HISS predicts that Ge1 Mo1 Si1 (C2/c) has a calculated band gap of 0.0 eV.

DD-RSH-CAM predicts that 8H-zinc sulfide (pressurized to 3 GPa) has a calculated band gap of 4.3 eV. When ZnS (8H, P63mc) at ambient pressure is measured, the band gap is 3.83 eV.

DFT-HSE06 gives Ag1 Hg2 In1 Se1 Te3 (Cm) a calculated band gap of 0.4 eV.

DFT-HSE06 predicts that ordered ZnS0.25Se0.5Te0.25 (C2/m) has a calculated band gap of 0.0 eV.